palladium platinum nickel germanide PdPtNi$_{2}$Ge$_{2}$ (P4mm), Si-for-Ge substitution (SiGe) (next to 4 Ni, 1 Pd and 4 Pt), substitution level 1/8 by PBEsol -> density of states within about 0.4 eV of the Fermi level 0.241 states/eV per atom